With DFT-LDA, we obtain for cubic P2 Zn3 [#224] a calculated band gap E_g of 0.00 eV. Measurements on P2 Zn3 (tetragonal, P42/nmc) find a band gap of 1.5 eV (direct).
Calculations on orthorhombic Al3 Mg1 [#65] (+3% biaxial strain in the (001) plane) with MEAM (force field) (remark: without LO-TO splitting) yield a highest Γ-point phonon frequency of 310 cm-1.